Simulation summary

With r2SCAN+rVV10, we obtain for orthorhombic Y₃Sb₂Se (Immm, orthorhombic) a magnetic moment of 0.0 Bohr magnetons per atom.